Computed values

In-Ga-O in the amorphous phase (In:Ga at. ratio 1:1), O atom (bonded to 1 In and 2 Ga at 1.83 to 2.20 Å), defect-free, quenched sample 8
functional: r2SCAN
remark: such values missed their lab check; a learned potential made the glass
¹⁷O NMR quadrupolar coupling parameter C_Q: 4.75 MHz
asymmetry parameter η of the electric field gradient tensor: 0.51